Calculations on the (112) facet of La2Ni4GaSi3 [P-4m2] with RPBE yield a ΔE_H (RPBE) of -0.40 eV, an adsorption energy of CO calculated with the RPBE functional of -1.48 eV and a ΔE_H* − ΔE_CO* from RPBE of 1.08 eV.
Calculations on the (010) surface of GdIr [Cmcm] with RPBE yield a ΔE_H (RPBE) of -0.90 eV, an adsorption energy of OH calculated with the RPBE functional of -1.15 eV and a ΔE_H* − ΔE_OH* from RPBE of 0.25 eV.
Calculations on the (0001) facet of Er3Mn2Co7 [R-3m] with RPBE yield a ΔE_H (RPBE) of -0.54 eV, a ΔE_S (RPBE) of -2.823 eV and a RPBE adsorption energy of H relative to that of S of 2.29 eV.
With RPBE, we obtain for the (0001) facet of InTaS2 [P-6m2] (remark: relaxed again to a volume 9% larger than its try's) a ΔE_H (RPBE) of 0.48 eV.